Simulation summary

At the MACE-MPA-0 (machine-learned potential) level, neutral antisite Al on the Ni sublattice in Al5 Ni1 [Cmmm] (36-atom cell, Al-rich) shows a defect formation energy of 0.1 eV.